DFT-HSE06 gives a rhombohedral HoKS2(11-20) slab (space group R-3m, no. 166) (8.0 Å film) (remark: not the ground state) a maximum site-projected spin moment of 3.957 μB.